Calculated properties

crystal	space group	functional	a-axis length [Å]	b-axis length [Å]	unit cell dimension c [Å]	density [g/cm3]	avg. NN distance rNN [Å]	β angle of the conventional unit cell [deg]
Br2CoCrS2	P21/m	r2SCAN+rVV10	7.925	3.442	9.180	4.441	2.339	90.21